Cr2TiTa2C5 [R3m]
functional: SevenNet-l3i5 (machine-learned potential)
lowest optical phonon frequency at Γ (imaginary shown as negative): 53.82 cm^-1